Calculated properties

Formula, Case, Method, Widest C–Ga–N angle [°], min ∠C-Ga-O [°], Widest C–Ga–O angle [°], N–Ga–O valence angle [°]
gaseous GaMe2(dmae)⁺, "doublet, cation of: (2-dimethylaminoethoxo)dimethylgallium", ωB97X-D3(BJ), 121, 97, 138, 90